Computed values

With r²SCAN+U, we obtain for BaNi₂V₂O₈ (space group R3̄, #148) a root-mean-square displacement of Ba along one axis at 298 K of 0.101 angstrom, a root-mean-square displacement of Ni along one axis at 298 K of 0.074 angstrom, a root-mean-square displacement of V along one axis at 298 K of 0.069 angstrom and a root-mean-square displacement of O along one axis at 298 K of 0.091 angstrom.